Compound  Symmetry  Method  Magnetization M [μ_B/atom]
aluminium selenide  Cc, No. 9  r²SCAN  0.00
Li4RuOsO7  P1, No. 1  r²SCAN  0.00
BaLaFe7  R-3m, No. 166  r²SCAN  1.92
scandium orthoborate  R32, No. 155  r²SCAN  0.00
ZrFe3Co2  Imm2  r²SCAN  1.76
TiTc2Al  Fm-3m, No. 225  r²SCAN  0.00
Fe2CoP  I-4, No. 82  r²SCAN  1.51
NpOsPt  Cm, No. 8  GGA-PBE  1.17
CsCu3Se2  C2/m  r2SCAN+rVV10  0.00
ScHf2NbCu2  P4/mmm  r²SCAN  0.00
trilithium niobate  P-43m, No. 215  HSE  0.00
B2CS  Pna21, No. 33  r²SCAN  0.00